{"compound": "Sc2YN3", "space_group": "P-3m1", "method": "DFT-PBEsol", "remark": "doubtful", "polycrystalline shear modulus in the Voigt-Reuss-Hill approximation [GPa]": 146.5, "polycrystalline Young's modulus (Hill) [GPa]": 350.3, "elastic tensor component C11 [GPa]": 384.9, "elastic tensor component C12 [GPa]": 96.59, "elastic tensor component C13 [GPa]": 91.32, "elastic tensor component C33 [GPa]": 396.3}
{"compound": "Li₂NbPO₆", "space_group": "R3", "system": "on the lattice of Li2NbAsO6", "method": "HSE06@PBE", "theoretical minimum direct band gap [eV]": 4.770}
{"compound": "AlBP₂", "space_group": "R3m", "method": "HSE03", "theoretical energy band gap [eV]": 0.94}
{"compound": "PbHgS2", "space_group": "P3m1", "method": "HSE06@PBE", "theoretical energy band gap [eV]": 1.44}